DFT results

Compound & Space group & Functional & Phonon-limited resistivity at 300 K [μΩ cm] \\
\hline
Au$_{2}$GaSr & R$\bar{3}$m & DFT (r2SCAN) & 18.3 \\
HfLi$_{2}$ & P6/mmm & DFT (r2SCAN) & 33.2 \\
Hf2TaN2 & R-3m & DFT (r2SCAN) & 43.5 \\
N$_{4}$TiVW$_{2}$ & Amm2 & DFT (PBEsol) & 18.9 \\